ZrHfO4 (P-1, triclinic), point defect Co_Hf, ordered alloy; HSE06 (remark: less sure for a partly filled d or f shell; the host's gap may be too narrow; this method missed its lab check); trap level Et − Ev (2+/1-) 0.88 eV; trap depth Ec − Et (2+/1-) 4.57 eV; trap level Et − Ev (1-/2-) 2.07 eV; trap depth Ec − Et (1-/2-) 3.37 eV
cubic La2O3 (Ia-3), Ca on La's site, on the 24d site with 6 O neighbours at a mean 2.45 Å; HSE06 (remark: r2SCAN misplaces the host's 4f levels; the host's gap may be too narrow; not checked against measurements); trap level Et − Ev (1+/1-) 1.03 eV; trap depth Ec − Et (1+/1-) 3.92 eV
HfSiO4 (I41/amd), N on O's site; G0W0 from r2SCAN + r2SCAN relaxation energies (remark: the host's gap may be too narrow; not converged with the cell's size; not checked against measurements); trap level Et − Ev (0/1-) 3.00 eV
rutile TiO2 (P42/mnm, tetragonal), point defect Ni_Ti, N↑ − N↓ equivalent to 2 μB at q = +2 and 1 μB at q = +1; DD-r2SCAN (remark: the same atoms are lower as another defect; the spin is unsure; one charge is never the lowest (negative U); depends on the cell's size; the host itself traps this carrier about as well); trap level Et − Ev (2+/1+) 0.46 eV; trap depth Ec − Et (2+/1+) 3.01 eV
tetragonal TiPbO3, point defect Ir_Pb; HSE06 (remark: spin-orbit coupling matters here, and is left out; less sure for a partly filled d or f shell; a charge may not be stable; the host's gap is unsure); trap level Et − Ev (3+/2+) 0.10 eV; trap depth Ec − Et (3+/2+) 3.02 eV
adjacent substitutional niobium (on the tungsten site) and carbon (on the selenium site) in free-standing monolayer 2H-WSe2; rev-vdW-DF2 (remark: such values missed their lab check); trap level Et − Ev (1+/0) -0.23 eV; trap depth Ec − Et (1+/0) 1.83 eV; vacuum-aligned ε(+1/0) -5.54 eV; trap level Et − Ev (0/1-) 0.50 eV; trap depth Ec − Et (0/1-) 1.09 eV; vacuum-aligned ε(0/-1) -4.81 eV
beta-Si3N4 (P63/m, hexagonal), Ti_Si-H_i, total spin moment of 1 μB in the -2 charge state and 0 μB in the -3 charge state, with a metastable structure in the -2 charge state; DD-r2SCAN (remark: the pair isn't bound at some charges); trap level Et − Ev (2-/3-) 6.06 eV; trap depth Ec − Et (2-/3-) 0.89 eV
2H-AlN, Mg_Al-H_i, N↑ − N↓ equivalent to 1 μB at q = +1 and 0 μB at q = 0; DD-r2SCAN; trap level Et − Ev (1+/0) 0.59 eV; trap depth Ec − Et (1+/0) 6.05 eV
Si2N2O (Cmc21, orthorhombic), point defect Sc_Si, N↑ − N↓ equivalent to 2 μB at q = +1 and 1 μB at q = 0; HSE06; trap level Et − Ev (1+/0) 0.08 eV; trap depth Ec − Et (1+/0) 6.52 eV
an adatom of Ni on free-standing monolayer WS2 (2H) under 4% biaxial tension; r2SCAN+rVV10 + SOC (remark: such values missed their lab check); trap level Et − Ev (1+/0) -0.23 eV; trap depth Ec − Et (1+/0) 1.22 eV; vacuum-aligned ε(+1/0) -5.91 eV
ZnMgSe2 (P-4m2, tetragonal), point defect Co_Zn, ordered alloy; HSE06 (remark: less sure for a partly filled d or f shell; a charge may not be stable; the host's gap may be too narrow; this method missed its lab check); trap level Et − Ev (0/1-) 2.90 eV; trap depth Ec − Et (0/1-) 0.04 eV
zinc blende SiC, Al_Si-B_C, lowest-energy configuration for each charge state; HSE06 (remark: not checked against measurements); trap level Et − Ev (0/1-) 1.04 eV; pressure dependence of the (0/-1) level above EV, d(ET − EV)/dP 1 meV/GPa; pressure coefficient of the depth of the (0/-1) charge transition level below the conduction band edge -3 meV/GPa
ferroelectric LiNbO3 (R3c), Gd on Nb's site; HSE06 (remark: the host's gap is unsure; 4f levels left out); trap level Et − Ev (4+/2+) 1.45 eV; trap depth Ec − Et (4+/2+) 3.68 eV; trap level Et − Ev (2+/2-) 1.46 eV; trap depth Ec − Et (2+/2-) 3.67 eV
bixbyite In2O3 (Ia-3), Sn on In's site next to interstitial O, in its lowest form at each charge; DD-r2SCAN (remark: not checked against measurements); trap level Et − Ev (1+/1-) 2.49 eV; pressure dependence of the (+1/-1) level above EV, d(ET − EV)/dP -3 meV/GPa; pressure coefficient of the depth of the (+1/-1) charge transition level below the conduction band edge 38 meV/GPa
diamond cubic Si (Fd-3m, cubic), Ga_Si-Ni_i, lowest-energy configuration for each charge state; HSE06; trap level Et − Ev (0/1-) 0.66 eV; pressure dependence of the (0/-1) level above EV, d(ET − EV)/dP -22 meV/GPa; pressure coefficient of the depth of the (0/-1) charge transition level below the conduction band edge 4 meV/GPa
Al3InP4 (P-43m, cubic), point defect B_i, ordered alloy; G0W0 from r2SCAN + r2SCAN relaxation energies (remark: a lower state may be missing; the host's gap may be too narrow; not converged with the cell's size; not checked against measurements); trap level Et − Ev (1+/0) 1.94 eV; trap level Et − Ev (0/1-) 2.08 eV
monoclinic HfO2, N_O-Vac_O, on O bonded to 4 Hf at 2.20 Å on average and O bonded to 3 Hf at 2.08 Å on average, magnetization 1 μB per cell at charge +2 and 0 μB per cell at charge +1, not the lowest-energy form at charge +2; DD-r2SCAN (remark: one charge is never the lowest (negative U)); trap level Et − Ev (2+/1+) 1.32 eV; trap depth Ec − Et (2+/1+) 5.26 eV
rhombohedral Bi2Te3 (R-3m), Ge on Bi's site; DD-RSH-CAM + a hydrogenic model with r2SCAN's band mass (remark: spin-orbit coupling matters here, and is left out; this method missed its lab check); trap level Et − Ev (0/1-) 0.00 eV; trap depth Ec − Et (0/1-) 0.70 eV
Zn7MgSe8 (F-43m, cubic), point defect Ta_Mg, ordered alloy; G0W0 from r2SCAN + r2SCAN relaxation energies (remark: spin-orbit coupling matters here, and is left out; less sure for a partly filled d or f shell; an unsure finite-size correction; the host's gap may be too narrow; not converged with the cell's size; not checked against measurements); trap level Et − Ev (3+/2+) 0.88 eV
corundum (Al2O3), point defect As_Al, N↑ − N↓ equivalent to 0 μB at q = +2 and 1 μB at q = +1; HSE06 (remark: one charge is never the lowest (negative U)); trap level Et − Ev (2+/1+) 4.00 eV; trap depth Ec − Et (2+/1+) 4.11 eV
additional gallium atom in the amorphous LaAlO3 matrix, ground-state site in each structural model, averaged over models; r2SCAN+rVV10 on r2SCAN geometries (remark: not checked against measurements; a learned potential made the glass); trap level Et − Ev (3+/1+) 2.32 eV
diamond-cubic Ge, S_Ge-Sn_Ge, lowest-energy configuration for each charge state; DD-r2SCAN; trap level Et − Ev (1+/0) 0.47 eV; pressure dependence of the (+1/0) level above EV, d(ET − EV)/dP -17 meV/GPa; pressure coefficient of the depth of the (+1/0) charge transition level below the conduction band edge 66 meV/GPa
AlGa7As8 (F-43m, cubic), point defect Ni_Al, ordered alloy; HSE06 (remark: spin-orbit coupling matters here, and is left out; less sure for a partly filled d or f shell; this method missed its lab check); trap level Et − Ev (0/1-) 0.25 eV; trap depth Ec − Et (0/1-) 1.23 eV
tetragonal TiBaO3, point defect Ag_Ti; G0W0 from r2SCAN + r2SCAN relaxation energies (remark: the perfect host is probably unstable at 0 K; less sure for a partly filled d or f shell; a charge may not be stable; the host's gap is unsure; not converged with the cell's size; not checked against measurements); trap level Et − Ev (1+/0) 0.44 eV; trap level Et − Ev (0/1-) 0.43 eV
wurtzite GaN (P63mc, hexagonal), Be_Ga-Vac_Ga, N↑ − N↓ equivalent to 2 μB at q = +2 and 1 μB at q = +1; r²SCAN (remark: the same atoms are lower as another defect; this method missed its lab check); trap level Et − Ev (2+/1+) 0.06 eV; trap depth Ec − Et (2+/1+) 2.30 eV
AlInP2 (P-4m2, tetragonal), point defect Si_P; r2SCAN with HSE06 band edges (remark: not converged with the cell's size; a charge may not be stable; this method missed its lab check); trap level Et − Ev (1+/0) 0.07 eV; trap depth Ec − Et (1+/0) 2.20 eV
zinc blende InP (F-43m, cubic), point defect Pt_In, N↑ − N↓ equivalent to 2 μB at q = +1 and 3 μB at q = 0; HISS (remark: the spin is unsure; this method missed its lab check); trap level Et − Ev (1+/0) 0.30 eV; trap depth Ec − Et (1+/0) 1.43 eV
wurtzite ZnO (P63mc), Au on Zn's site, in its lowest form at each charge; DD-r2SCAN (remark: not checked against measurements); trap level Et − Ev (0/1-) 1.97 eV; pressure dependence of the (0/-1) level above EV, d(ET − EV)/dP 10 meV/GPa; pressure coefficient of the depth of the (0/-1) charge transition level below the conduction band edge 6 meV/GPa [experiment: ZnO (P63mc): defect level above the valence band 450 meV (for Au, acceptor, on Zn site)]
extra Ag atom in porous organosilicate glass (SiCOH) with two methyl groups to three Si, ground-state site in each structural model, averaged over models; r²SCAN (remark: not checked against measurements; the glass is a bond-switching model; inside a band); trap level Et − Ev (2+/1+) -0.73 eV
rutile SnO2, point defect Si_O; r2SCAN with HSE06 band edges (remark: an unsure finite-size correction; a charge may not be stable; the host's gap may be too narrow; the carriers probably lie mostly on the host's atoms); trap level Et − Ev (6+/5+) 1.17 eV; trap depth Ec − Et (6+/5+) 1.68 eV; trap level Et − Ev (5+/4+) 1.22 eV; trap depth Ec − Et (5+/4+) 1.63 eV
Al7ScN8 (Cm, monoclinic), point defect Nb_Al, atomically ordered alloy, substitution at the 2a Wyckoff site, 4 neighbouring N atoms, average site–N distance 1.91 Å; r2SCAN with HSE06 band edges (remark: less sure for a partly filled d or f shell; a charge may not be stable; the host's gap may be too narrow); trap level Et − Ev (1-/2-) 5.34 eV; trap depth Ec − Et (1-/2-) 0.00 eV
beta-Ga2O3 (C2/m), Se on O's site, on the O site with 3 Ga neighbours at a mean 1.91 Å, net spin 1 μB at charge +3 and 0 μB at charge +2; r²SCAN (remark: one charge is never the lowest (negative U); this method missed its lab check); trap level Et − Ev (3+/2+) 0.05 eV; trap depth Ec − Et (3+/2+) 2.98 eV